First-principles data

At the TM level, zincblende BiIn shows a density of states within about 0.2 eV of the Fermi level of 0.074 states/eV per atom.
According to SevenNet-0 (machine-learned potential), HfPd6Zn in P4/mmm (-0.75% biaxial strain in the (001) plane) has an energy relative to the unstrained cell of 0.801 meV/atom and a mean in-plane stress, positive in tension of -1.100 GPa.
According to PET-MAD-S 1.6 (machine-learned potential), Ba2Ca2Au4As3P in Cm (at 3 GPa) (remark: without LO-TO splitting) has a top optical phonon of 262 cm-1.
At the HSE06 level, Ba2BiSbO2Te3 in Cm shows a theoretical band gap of 1.40 eV.
At the PET-OMAD-S+D3(BJ) (machine-learned potential) level, Cd3HgSTe3 in R3m shows an energy of formation of -0.28 eV/atom.
At the PBEsol level, AlB5P5As in Pm shows a density of states within about 0.4 eV of the Fermi level of 0.094 states/eV per atom.
According to r2SCAN, SnGe5N8 in F-43m has a lattice constant a of 8.371 Å, a density of 6.726 g/cm³, a mean distance to the nearest neighbour of 1.962 Å, a shortest distance from Sn to its first shell of neighbours of 2.018 Å and a longest distance from Sn to its first shell of neighbours of 2.018 Å.
At the HSE06 level, Cd3MnO4 in Pmmm (remark: not the ground state) shows an energy of formation of -1.23 eV/atom.
According to PBEsol, InNiRuZr in F-43m (remark: without LO-TO splitting) has a top optical phonon of 196 cm-1.
According to PBEsol, InAgCs2Cl6 double perovskite has an energy of formation of -1.45 eV/atom.
At the MACE-MPA-0 (machine-learned potential) level, MoTi3CN in Imm2 shows a lowest optical phonon at the zone centre (negative if imaginary) of 136.8 cm⁻¹.
According to r2SCAN, AlGe2Sb in I-42d (biaxial ε_∥ = -0.8%, (001) plane) has a lowest optical phonon at the zone centre (negative if imaginary) of 66.74 cm⁻¹.